Simulation summary

Calculations on ordered Ga₀.₅Al₀.₅P₀.₅Sb₀.₅ (P4̄m2) with r2SCAN meta-GGA yield a unit-cell edge length a of 4.103 Å, a c-axis lattice parameter of 11.64 Å, a mass density of 4.228 g/cm^3, a mean nearest-neighbour distance of 2.471 Å, a distance from antimony to the closest atom in its first coordination shell of 2.602 Å and a maximum distance from Sb to its first-shell neighbors of 2.618 Å.